With LAK on r²SCAN geometries, we obtain for an O atom (bonded to 1 In and 2 Ga; 2.97 Å from the defect) (the lower in coupling of 2 such) at an O vacancy holding one H (charge +1; as H on metal; the missing O was bonded to 2 In and 1 Ga; nearest metals Ga at 1.8 Å, In at 2.2 Å, In at 3.0 Å, Ga at 3.7 Å and Ga at 3.7 Å) in non-crystalline InGaZnO4 (remark: such values missed their lab check; a learned potential made the glass) a ¹⁷O QCC (C_Q) of 4.67 MHz.